| formula | functional | decadic logarithm of the forward rate coefficient in s⁻¹ at 200 °C | decadic logarithm of the forward rate coefficient in s⁻¹ at 300 °C | decadic logarithm of the forward rate coefficient in s⁻¹ at 400 °C | log10 of the site-normalized backward rate constant in s⁻¹ at unit coverages, 300 °C |
|---|---|---|---|---|---|
| the reaction SiHOC(CH3)(CHC(CH3)(O))* → SiOC(CH3)(CHC(CH3)(O))* + H* on Ir(211) | harmonic transition-state theory on RPBE//rev-vdW-DF2 | 4.5 | 6.1 | 7.2 | -2.2 |